Simulation summary

| crystal | case | functional | result |
|---|---|---|---|
| SiH2Cl2 adsorbed on Si-terminated IrSi(011) (axes b < a < c) precovered with 2.5 CH2CHCH2 per nm² | 1.57 nm² cell | rev-vdW-DF2 | Cl-Si bond length of the adsorbed species 2.06 Å; maximum Si-H bond length within the adsorbate 1.49 Å |
| SiHCl3 on the Si-terminated (112) surface of tetragonal MoSi2 bearing 1.8 C6H6 species per nm² | 1.65 nm² cell | rev-vdW-DF2 | Cl-Si bond length of the adsorbed species 2.06 Å; Si-H bond length of the adsorbed species 1.48 Å |